| crystal | space group | case | theory | remark | result |
|---|---|---|---|---|---|
| In3GaSb2P2 | Cmm2 | at 3 GPa | GGA-PBEsol | - | maximum first-shell Ga–neighbour separation r_max 2.591 Å; relative volume variation -4.754 % |
| AlGa2N3 | Imm2 | - | GGA-PBEsol | - | maximum first-shell Ga–neighbour separation r_max 1.954 Å |
| ordered Ga1.5Al0.5O3 | Cm | ε_[001] = -1.5%, uniaxial | GGA-PBEsol | - | maximum first-shell Ga–neighbour separation r_max 2.082 Å; average strain perpendicular to the loading direction 0.497 % |
| Ba2GaTaO6 | P4/mmm | +2.4% biaxial (100) strain at constant perpendicular cell length | GGA-PBEsol | doubtful | maximum first-shell Ga–neighbour separation r_max 2.199 Å |
| ordered Ga0.5Al0.5Sb | Cm | ε_[010] = -1.5%, uniaxial | r²SCAN | - | maximum first-shell Ga–neighbour separation r_max 2.661 Å; average strain perpendicular to the loading direction 0.350 % |
| beta-Ga2O3 | C2/m | +1.5% uniaxial strain along [100] | GGA-PBEsol | - | maximum first-shell Ga–neighbour separation r_max 2.075 Å; average strain perpendicular to the loading direction -0.460 % |
| Y3GaO6 | Cmc21 | ε_[001] = +0.5%, uniaxial | GGA-PBEsol | - | maximum first-shell Ga–neighbour separation r_max 1.878 Å; average strain perpendicular to the loading direction -0.134 % |
| Ga6PAs5 | Cm | (001) in-plane biaxial strain of -2.25% | GGA-PBE | - | maximum first-shell Ga–neighbour separation r_max 2.486 Å; εzz (z normal to the (001) plane) 0.970 % |